| Crystal | Symmetry | Case | Method | Average distance from each atom to its closest neighbor [Å] | Extent of the slab's atomic coordinates along the surface normal [Å] | Minimum nearest-neighbour distance [Å] |
|---|---|---|---|---|---|---|
| rhombohedral Bi | No. 166 | (11-20) surface, film thickness 9.2 Å | DFT (PBE) | 3.065 | 6.703 | 3.065 |